## Pb$_{2}$OSe (P2$_{1}$/m, monoclinic)
r2SCAN+rVV10 results
net magnetic moment μ: 0.00 Bohr magnetons per atom

## 2H-CuCrO$_{2}$
r2SCAN+U results
net magnetic moment μ: 0.00 Bohr magnetons per atom

## Na$_{3}$NbO$_{4}$ (R3m, rhombohedral)
r²SCAN results
net magnetic moment μ: 0.00 Bohr magnetons per atom

## HgSi2O4 (F-43m)
r²SCAN results
net magnetic moment μ: 0.00 Bohr magnetons per atom

## antiperovskite Fe$_{3}$SnN
r²SCAN results
net magnetic moment μ: 1.31 Bohr magnetons per atom

## CaZn(SeCN)4 (I-4)
r²SCAN results
net magnetic moment μ: 0.00 Bohr magnetons per atom

## K$_{2}$Ta$_{3}$O$_{4}$F$_{9}$ (P$\bar{6}$m2, hexagonal)
r²SCAN results
net magnetic moment μ: 0.00 Bohr magnetons per atom

## Zr$_{2}$Ag (I4/mmm, tetragonal)
r²SCAN results
net magnetic moment μ: 0.00 Bohr magnetons per atom

## Pb$_{3}$SnS$_{3}$I$_{2}$ (P3m1, trigonal)
r2SCAN+rVV10 results
net magnetic moment μ: 0.00 Bohr magnetons per atom

## Li2Mg5Hf10N16 (R-3m)
r²SCAN results
net magnetic moment μ: 0.00 Bohr magnetons per atom

## BiBr (Cmcm)
r²SCAN results
net magnetic moment μ: 0.00 Bohr magnetons per atom

## LiLa$_{2}$Mg$_{3}$ (P6$_{3}$/mmc, hexagonal)
r²SCAN results
net magnetic moment μ: 0.00 Bohr magnetons per atom

## LuOBr (P4/nmm, tetragonal)
vdW-DF3-opt2 results
net magnetic moment μ: 0.00 Bohr magnetons per atom

## Cs2Ge2O3 (R-3m)
r²SCAN results
net magnetic moment μ: 0.00 Bohr magnetons per atom

## defect chalcopyrite HgGa$_{2}$S$_{4}$ (I$\bar{4}$, tetragonal)
r²SCAN results
net magnetic moment μ: 0.00 Bohr magnetons per atom

## InAlSiO$_{4}$ (R3c, rhombohedral)
r²SCAN results
net magnetic moment μ: 0.00 Bohr magnetons per atom

## CsH (I4$_{1}$md, tetragonal)
r²SCAN results
net magnetic moment μ: 0.00 Bohr magnetons per atom

## Pd3S (Cmcm)
r2SCAN+rVV10 results
net magnetic moment μ: 0.00 Bohr magnetons per atom

## MgGa$_{2}$ZrN$_{4}$ (R3m, rhombohedral)
r2SCAN+rVV10 results
net magnetic moment μ: 0.00 Bohr magnetons per atom

## K$_{2}$OsO$_{2}$Cl$_{4}$ (I4/mmm, tetragonal)
rev-vdW-DF2 results
net magnetic moment μ: 0.00 Bohr magnetons per atom

## Rb$_{3}$InP$_{2}$ (R$\bar{3}$m, rhombohedral)
r2SCAN+rVV10 results
net magnetic moment μ: 0.00 Bohr magnetons per atom

## AlBr$_{2}$F (Cmc2$_{1}$, orthorhombic)
r²SCAN results
net magnetic moment μ: 0.00 Bohr magnetons per atom

## TlClO$_{2}$ (Cmcm, orthorhombic)
r²SCAN results
net magnetic moment μ: 0.00 Bohr magnetons per atom

## Au$_{2}$Sn (Cmcm, orthorhombic)
r²SCAN results
net magnetic moment μ: 0.00 Bohr magnetons per atom

## SrCaGa6 (Imm2)
r2SCAN+rVV10 results
net magnetic moment μ: 0.00 Bohr magnetons per atom

## LiZnI5 (C2)
r²SCAN results
net magnetic moment μ: 0.00 Bohr magnetons per atom

## LuOsB$_{4}$ (Cmmm, orthorhombic)
r²SCAN results
net magnetic moment μ: 0.00 Bohr magnetons per atom

## Pt$_{3}$ZrTi$_{2}$S$_{12}$ (P$\bar{3}$1m, trigonal)
r2SCAN+rVV10 results
net magnetic moment μ: 0.00 Bohr magnetons per atom

## HgGaF$_{4}$ (P$\bar{1}$, triclinic)
HSE results
net magnetic moment μ: 0.00 Bohr magnetons per atom

## NaAuTe (P21/m)
r²SCAN results
net magnetic moment μ: 0.00 Bohr magnetons per atom

## LuRh$_{2}$Sn (Fm$\bar{3}$m, cubic)
r²SCAN results
net magnetic moment μ: 0.18 Bohr magnetons per atom

## LiAsP$_{2}$O$_{7}$ (P$\bar{1}$, triclinic)
r²SCAN results
net magnetic moment μ: 0.00 Bohr magnetons per atom